Computed values

- BSb, sheet, biaxial strain ε_∥ = +2%: HSE06@PBE calculated smallest direct gap 0.643 eV
- AlYIn2N4 (Cm): DFT (LDA) calculated smallest direct gap 0.935 eV
- SnHfO4 (Cmmm), -1% biaxial strain parallel to (001): GW (G0W0@PBE) calculated smallest direct gap 4.050 eV
- ordered Zr0.5Hf0.5O2 (P-4m2), -1% biaxial strain parallel to (001): HSE06@PBE calculated smallest direct gap 6.410 eV
- ZnMg2O3 (I4/mmm), +1.6% (001) biaxial strain, out-of-plane dimension fixed: PBE0@PBE calculated smallest direct gap 5.496 eV
- SnHfS4 (P-3m1): hybrid DFT (HSE06) calculated smallest direct gap 2.468 eV
- MgI2 (R-3m): HSEsol calculated smallest direct gap 4.575 eV
- ordered Sn3PbS0.5Se2.5Te (Pm): PBE0@PBE calculated smallest direct gap 1.895 eV
- α-CaF2: PBE0 calculated smallest direct gap 10.21 eV; vs measured: smallest direct gap = 11.7 eV (fluorite, single crystal, Γ15-Γ1 interband transition, above exciton peak, reflection spectra)
- CdK4P2 (R-3m): DFT-PBEsol calculated smallest direct gap 0.964 eV
- K2Mg2SbBi (P4mm): PBE+D3(BJ) calculated smallest direct gap 0.975 eV
- Al7YN8 (P4/mmm), at a pressure of 1.5 GPa: vdW-DF-cx calculated smallest direct gap 0.362 eV